Calculated properties

Within DFT-HSE06, MgInCrS4 (space group Imma) is found to have a calculated band gap of 2.49 eV. Y5AsTe4 (space group I4/mmm) was studied in r2SCAN+rVV10, where its calculated band gap equals 0.00 eV. Within DFT-HSE06, Ba2(CN2)Br2 (space group C2/m) is found to have a calculated band gap of 5.07 eV. Within r2SCANh, Al5As3Se3 (space group Pmm2) is found to have a calculated band gap of 2.18 eV. Within DFT-r2SCAN, Mg7Tl2 (space group P-31m) is found to have a calculated band gap of 0.00 eV. Ca5Bi3O (space group I4/mcm) was studied in DFT-HSE06, where its calculated band gap equals 0.00 eV. ordered Cd0.8Zn0.2S (space group Cmc21) was studied in TASK, where its calculated band gap equals 2.95 eV. Within DFT-r2SCAN, Zn2TeO5 (space group C2/c) is found to have a calculated band gap of 1.88 eV. RbCuTe3 (space group C2/c) was studied in DFT-HSE06, where its calculated band gap equals 0.00 eV. La3Sc5O12 (space group Ia-3d) was studied in HSE06+D3, where its calculated band gap equals 5.22 eV. Within HSE06+D3, Dy2Se3 (space group Pnma) (remark: 4f levels left out) is found to have a calculated band gap of 0.78 eV. Within DFT-HSE06, KLaSe2 (space group R-3m) is found to have a calculated band gap of 3.03 eV. Cu2AlBS4 (space group I-4) was studied in an optimally tuned hybrid with spin-orbit coupling, where its calculated band gap equals 3.26 eV. Within DFT-r2SCAN, Pd8Te (space group I4/mmm) is found to have a calculated band gap of 0.00 eV. CsTe4Se2 (space group P1) was studied in r2SCAN+rVV10, where its calculated band gap equals 0.86 eV. Nb2O2(Se2O5)(SeO3)2 (space group Pc) was studied in DFT-HSE06, where its calculated band gap equals 3.69 eV.